Simulation summary

Within r²SCAN, an O atom (bonded to 4 In; 3.71 Å from the defect) at an O vacancy (charge +2; the missing O was bonded to 2 In and 2 Zn; nearest metals Zn at 2.1 Å, In at 2.4 Å, Zn at 2.5 Å, In at 2.7 Å and In at 3.2 Å) in a-InZnO (In:Zn = 2:1) (remark: such values missed their lab check; a learned potential made the glass; the sign means little, as η is near 1) is found to have an oxygen-17 quadrupolar coupling C_Q of 2.00 MHz and an EFG asymmetry parameter η of 0.92.
An O atom (bonded to 3 Ga; 2.89 Å from the defect) at interstitial H (charge +1; as a hydroxyl; nearest metals Ga at 2.3 Å, Ga at 2.4 Å, Ga at 2.7 Å, Ga at 2.9 Å and Ga at 3.0 Å) in a-GaZnO (Ga:Zn = 5:1) was studied in HSE06 on r2SCAN geometries (remark: such values missed their lab check; a learned potential made the glass), where its oxygen-17 quadrupolar coupling C_Q equals 5.12 MHz.